one CO molecule on free-standing graphene with a six-atom hole (one ring) (in its physisorption well) was studied in r2SCAN+rVV10 (remark: the molecule can also react with the sheet), where its d(O–C) in the molecule equals 1.136 Å, its displacement of the most displaced sheet atom equals 0.02 Å, its magnetic moment from the integrated net spin density equals 0.00 Bohr magnetons, its m$_{opp}$,max within the PAW sphere equals 0.58 Bohr magnetons and its largest site-projected magnetic moment, absolute value within its PAW sphere equals 0.58 Bohr magnetons.